Computed values

With r2SCAN meta-GGA, we obtain for δ-Ni2Si (remark: not checked against measurements) a squared Drude plasma energy (along a) of 19.9 eV², a squared Drude plasma energy (along b) of 20.5 eV² and a squared Drude plasma energy (along c) of 17.8 eV².
Calculations on the gas-phase protolysis RuCp2 + CH3OH → Ru(CH3O)Cp + CpH with r²SCAN-D4//ωB97X-D3(BJ) (remark: the same calculation in ωB97M-V missed its lab check on transition metals' reaction enthalpies) yield a reaction enthalpy at 298 K of 237.6 kJ/mol.
Calculations on the band of the symmetric C-H stretch of CH3 bonded to N (mixed with the C-H stretch of CH3 bonded to N; 2 modes per cell) at the reacting site after the step N-H* + HfCp(NMe2)3 → N-Hf(C5H5)(NMe2)2* + HNMe2 on (0001) surface of β-Si3N4 bearing 6.0 NH2 and 6.0 NH per square nanometer (A_cell = 1.5 nm²) with DFT (PBEsol) (remark: the product may have lower forms) yield a mean length of the stretching bonds of 1.114 Å.
Calculations on the reaction MoF6 → MoF5* + F* on bare cubic TaN(100), distorted (at a gas pressure of 10 Pa, in a 1.54 nm² simulation cell) with transition-state theory on r²SCAN+rVV10 (remark: this method missed its lab check on sticking probabilities; a lower path may exist; a structure isn't fully relaxed; the ideal slab's distortion is peculiar to this cell) yield a Arrhenius activation energy of the reaction from the adsorbed state (250 °C) of 0.06 eV, a log10 of the prefactor of the reaction from the adsorbed state in s⁻¹ (250 °C) of 13.0, a log10 of the rate constant of the reaction from the adsorbed state in s⁻¹ (250 °C) of 12.5 and a log10 of the reaction probability per collision (250 °C) of 0.0.
Calculations on Na at the In position in InP (defects of charge -2 at 1 × 10²⁰ cm⁻³, no scattering by free electrons or holes) with r²SCAN + T-matrix and Boltzmann transport (remark: this method missed its lab check on dopants that give free carriers; the defect's scattering is probably a little low) yield a mean phonon-defect scattering rate (0.5 THz) of 0.20 ns⁻¹, a mean phonon-defect scattering rate (1 THz) of 5.0 ns⁻¹, a mean phonon-defect scattering rate (1.5 THz) of 66 ns⁻¹, a mean phonon-defect scattering rate (2 THz) of 66 ns⁻¹ and a mean phonon-defect scattering rate (3 THz) of 42 ns⁻¹.
Calculations on F at the P position in GaP with HSE06 hybrid DFT yield a transition level above valence band (+2/0) of 0.80 eV and a transition level below conduction band (+2/0) of 1.46 eV.
With r²SCAN with half a core hole, we obtain for an O atom (of a hydroxyl; neighbours Zn at 2.03 Å (which has 4 O), Zn at 2.07 Å (4 O), In at 2.27 Å (6 O); H at 0.988 Å; 0.99 Å from the defect) at interstitial H (charge +1; as a hydroxyl; nearest metals Zn at 2.2 Å, Zn at 2.5 Å, Zn at 2.5 Å, In at 2.7 Å and Zn at 3.1 Å) in In-Ga-Zn oxide (amorphous, 1:1:2 metal atomic ratio) (broadened by 1 eV, energy scale aligned to the experimental peak of ZnO) (remark: not checked against measurements; a learned potential made the glass) a peak cross-section of the O K-edge absorption (the only peak) of 1.29 Mb.
With DFT (PBEsol), we obtain for P42/nmc tetragonal ZrO2 containing 25% tin on the metal sites (stress-free, Zr24Sn8O64 SQS supercell, one configuration) (remark: not checked against measurements; the tetragonal cell is distorted, and is tetragonal only on average) a shortest edge of the pseudocubic cell of 5.072 Å, a middle edge of the pseudocubic cell of 5.091 Å and a longest edge of the pseudocubic cell of 5.273 Å.
With LAK on r²SCAN geometries, we obtain for a Zn atom (bonded to 4 O; 3.88 Å from the defect) at interstitial H (charge -1; as a hydroxyl; nearest metals Zn at 2.4 Å, Zn at 2.5 Å, Zn at 2.5 Å, Ga at 2.7 Å and In at 2.8 Å) in In-Ga-Zn oxide (amorphous, 5:1:6 metal atomic ratio) (remark: such values missed their lab check; a learned potential made the glass; it may ionize in a larger cell; metals trap two of the electrons, and in HSE06 such forms are almost never as stable as charge +1; includes a lasting rearrangement of the glass) a quadrupole coupling C_Q of ⁶⁷Zn of -27.5 MHz.
With RPBE ΔSCF on r²SCAN+rVV10 geometries, we obtain for a Cl atom (bonded to 3 Ru of the surface; one of 2 alike) of reacted Si2Cl6 (split into Cl4Si2 (on O and Ru) and 2 × Cl (on Ru)) on (0001) face of ruthenium with 25% of its hcp hollows filled by oxygen in a 2×2 superstructure (θ = 0.99 nm⁻²) (remark: its lab check passed, but had no case like this; other products may be lower) a core-level Cl 2p3/2 binding energy (from the Fermi level, calibrated to one measured line) of 198.61 eV.
With RPBE//r²SCAN+rVV10, we obtain for the reaction Br(g) → Br(surface) on initially clean Al(110) after adsorption of 4.4 Br atoms per nm² (A = 0.90 nm² per surface cell) (remark: r2SCAN+rVV10 missed its lab check) a mean reaction energy (from zero up to this coverage) of -2.81 eV.
With RPA@PBEsol//r²SCAN+rVV10, we obtain for CH4 adsorbate on the clean (111) surface of copper (adsorbed without dissociation, 1.14/nm²) (remark: this method missed its lab check) an adsorption energy (negative if bound) of -0.05 eV.
Calculations on an isolated Na⁰–Bi⁰ atom pair (in the lowest electronic state located) with scalar-relativistic r²SCAN yield a highest occupied orbital energy (0.25 Å apart) of -2.64 eV, a highest occupied orbital energy (0.3 Å apart) of -3.64 eV, a highest occupied orbital energy (0.35 Å apart) of -5.84 eV, a highest occupied orbital energy (0.4 Å apart) of -6.75 eV, a highest occupied orbital energy (0.45 Å apart) of -6.16 eV and a highest occupied orbital energy (0.5 Å apart) of -5.53 eV.
With PW6B95-D3(BJ)//ωB97X-D3(BJ), we obtain for the gas-phase reaction HfCp2Cl2 + Si(OH)2(OSiH3)2 → Hf(OSi(OH)(OSiH3)2)Cp2Cl + HCl (second reactant: a molecular model of a geminal silanol; surface modeled: silica) (remark: not checked against measurements) a reaction enthalpy at 298 K of -4.1 kJ/mol.
Calculations on O interstitial at the asymmetric Σ75 (3 -4 0)/(2 -11 10) grain boundary in bcc W (52.2°) (117 sites prescreened with a machine-learned potential, this one at rank 1 from the most stable, 0.66 solute atoms per square nanometre) with r²SCAN + Landauer transport (remark: this method missed its lab check on pure metals' clean boundaries) yield a specific resistance added to the clean boundary's of -0.006 fΩ m², a specific resistance of 1.62 fΩ m², a mean electron reflection probability (incident from the (3 -4 0) grain) of 56.7 %, a mean electron reflection probability (incident from the (2 -11 10) grain) of 57.1 % and a Landauer conductance per area of 0.3514 ×10¹⁵ S/m².
Calculations on the band of the skeletal bend at Si bonded to C and three O (mixed with the skeletal bend at C bonded to two C and Si; skeletal bend at CH bonded to two C; one mode per cell) at the reacting site after the step O-H* + SiPh(OMe)3 → O-SiPh(OMe)2* + MeOH on α-cristobalite SiO2(101) with 4.9 single silanols per nm² (1.6 nm² cell) with rev-vdW-DF2 (remark: not checked against measurements; the product may have lower forms) yield an infrared intensity (per cell, field normal to the surface) of 0.0 km/mol.